Calculated properties

monoclinic chromium metaphosphate (CrP$_3$O$_9$) (space group Cc)
functional: r²SCAN+U+rVV10
remark: the magnetic order is undecided
largest atomic moment: 2.42 μB
magnetisation: 0.23 T
lead of parallel spins over the best other order: -1 meV per magnetic atom

Ba2TiVS6 (space group P-3m1)
functional: DFT-r2SCAN
remark: the magnetic order is undecided
largest atomic moment: 0.67 μB
magnetisation: 0.00 T

orthorhombic SnMoO$_4$ (space group Cmmm)
functional: DFT-r2SCAN
remark: the magnetic order is undecided
largest atomic moment: 1.16 μB
magnetisation: 0.33 T
size of the spin polarisation at Fermi level: 100 %
lead of parallel spins over the best other order: 4 meV per magnetic atom

triclinic Ba$_7$Zn$_8$W(CO$_3$)$_8$F$_{16}$ (space group P1)
functional: DFT-r2SCAN
remark: the magnetic order is undecided
largest atomic moment: 1.81 μB
magnetisation: 0.06 T
lead of parallel spins over the best other order: 0.0 meV per magnetic atom

cubic Ti$_6$AuZn (space group Pm$\bar{3}$)
functional: r²SCAN+rVV10
largest atomic moment: 0.36 μB
magnetisation: 0.00 T
size of the spin polarisation at Fermi level: 0.00 %
lead of parallel spins over the best other order: -5 meV per magnetic atom

Pr3RuSi3 (space group C2/m)
functional: DFT-r2SCAN
remark: 4f moments left out
largest atomic moment: 0.16 μB
magnetisation: 0.00 T
size of the spin polarisation at Fermi level: 0.00 %
lead of parallel spins over the best other order: -4 meV per magnetic atom

Rh2O3(II)-type iron(III) oxide
functional: r²SCAN+U
largest atomic moment: 3.90 μB
magnetisation: 0.00 T
lead of parallel spins over the best other order: -215 meV per magnetic atom
experimental value: Fe2O3 (maghemite): saturation magnetisation = 0.478 T (300 K); Fe2O3 (α, R-3c): ordered moment = 4.9 μB (for Fe)

MnSn2I6 (space group C2/m)
functional: optB88-vdW
largest atomic moment: 4.39 μB
magnetisation: 0.00 T
lead of parallel spins over the best other order: -11 meV per magnetic atom

Hf3Se5 (space group P31m)
functional: r²SCAN+D4
remark: the magnetic order is undecided
largest atomic moment: 0.10 μB
magnetisation: 0.06 T
size of the spin polarisation at Fermi level: 13 %

rhombohedral Ti$_2$SbTe$_2$ (space group R$\bar{3}$m)
functional: r²SCAN+D4
largest atomic moment: 0.46 μB
magnetisation: 0.00 T
size of the spin polarisation at Fermi level: 0.00 %
lead of parallel spins over the best other order: -8 meV per magnetic atom

triclinic CrSi$_{23}$O$_{48}$ (space group P1)
functional: DFT-r2SCAN
remark: the magnetic order is undecided
largest atomic moment: 1.47 μB
magnetisation: 0.01 T
lead of parallel spins over the best other order: 0.0 meV per magnetic atom

orthorhombic W$_3$O$_8$ (space group Cmmm)
functional: DFT-r2SCAN
remark: the magnetic order is undecided
largest atomic moment: 0.42 μB
magnetisation: 0.10 T
size of the spin polarisation at Fermi level: 35 %
lead of parallel spins over the best other order: -1 meV per magnetic atom

GaVF6 (space group R-3)
functional: r²SCAN+rVV10
remark: the magnetic order is undecided
largest atomic moment: 1.54 μB
magnetisation: 0.25 T
lead of parallel spins over the best other order: 0.0 meV per magnetic atom

trigonal ZnMnTeO$_6$ (space group P$\bar{3}$1c)
functional: DFT-r2SCAN
largest atomic moment: 2.47 μB
magnetisation: 0.00 T
lead of parallel spins over the best other order: -6 meV per magnetic atom

tetragonal Ba$_{11}$Sr$_4$AgO$_{16}$ (space group I4/mmm)
functional: r²SCAN0
largest atomic moment: 0.36 μB
magnetisation: 0.00 T

tetragonal Sr$_{16}$IrV$_7$O$_{32}$ (space group P4/mmm)
functional: r²SCAN+U
largest atomic moment: 0.79 μB
magnetisation: 0.03 T
lead of parallel spins over the best other order: -8 meV per magnetic atom